We ran MS-PBEl on LaZnSi (P63/mmc) and found that its atomic volume is 22.5 Å³ per atom.

When AgGaP2S6 (No. 5) is calculated with r2SCAN+D3(BJ), the atomic volume is 20.4 Å³ per atom.